- Rb2AgF4 (I4/mmm): HSE theoretical direct band gap 1.35 eV